Ga2Ti6O (#164), (20-21)-oriented surface
functional: r²SCAN
γ_surf: 1.89 J/m2

Rh3Ge4 (#62), (1 0 0)-oriented surface
functional: r²SCAN
γ_surf: 1.36 J/m2

TiSnO4 (Cmmm), (010) surface
functional: r²SCAN+U
γ_surf: 1.06 J/m2

Al4Tb (#74), (1 0 0)-oriented surface
functional: r²SCAN
γ_surf: 1.22 J/m2

Pt2MnTa (#139), (1 1 2)-oriented surface
functional: r²SCAN
γ_surf: 2.05 J/m2

Mo2Y5O12 (#12), (3 1 0)-oriented surface
functional: r²SCAN
γ_surf: 1.47 J/m2

ordered V3Ge0.5Si0.5 (#200), (1 1 1)-oriented surface
functional: r²SCAN
γ_surf: 2.48 J/m2

Ta3ZrB4 (#25), (1 1 1)-oriented surface
functional: r²SCAN
γ_surf: 3.11 J/m2

Sb8Te3 (R-3m), (01-15) surface
functional: r²SCAN+D4
γ_surf: 0.44 J/m2

MoTi2Ge6 (#21), (1 3 0)-oriented surface
functional: r²SCAN
γ_surf: 1.45 J/m2

Ta2TiZnO8 (#3), (1 1 1)-oriented surface
functional: r²SCAN
γ_surf: 1.22 J/m2

ZnPd3 (#221), (2 2 1)-oriented surface
functional: r²SCAN
γ_surf: 1.51 J/m2

GdHg5 (Cmmm), (021) surface
functional: r²SCAN
γ_surf: 0.56 J/m2

LaAg2In (Fm-3m), (311) surface
functional: r²SCAN
γ_surf: 0.97 J/m2

SnAuAg6 (#25), (0 1 0)-oriented surface
functional: r²SCAN+rVV10
γ_surf: 1.13 J/m2

Al8In3MoSb12 (#1), (1 1 2)-oriented surface
functional: r²SCAN+rVV10
γ_surf: 0.76 J/m2

Rh2Zr4N (#227), (1 1 0)-oriented surface
functional: r²SCAN
γ_surf: 2.07 J/m2

V2MgRb2O7 (#113), (1 0 2)-oriented surface
functional: r²SCAN+U
γ_surf: 0.44 J/m2

NiHf4Ge4 (#12), (0 0 1)-oriented surface, no spin
functional: r²SCAN
γ_surf: 1.69 J/m2

In8RuP7F48 (#2), (0 1 1)-oriented surface
functional: r²SCAN
γ_surf: 0.07 J/m2

MgCd3S4 (Pmn21), (110) surface
functional: r²SCAN
γ_surf: 0.46 J/m2

AuIrBa3 (#11), (0 0 1)-oriented surface
functional: r²SCAN
γ_surf: 0.33 J/m2

Sc4BiTe3 (#187), (10-10)-oriented surface
functional: r²SCAN+rVV10
γ_surf: 0.87 J/m2

Ta16CrMg7O48 (#69), (1 1 1)-oriented surface
functional: GGA-PBEsol
γ_surf: 1.32 J/m2